VRh3 (space group P63/mmc), neutral N interstitial, 24-atom cell, V-rich by rev-vdW-DF2 (remark: doubtful: it includes the strain energy of another functional's geometry) → formation energy 1.1 eV
SrGe₂O₅ (space group P1̄), neutral Ge-site vacancy (site 3 of 3), 48-atom supercell, referenced to the pure elements by r²SCAN+rVV10 → formation energy 9.3 eV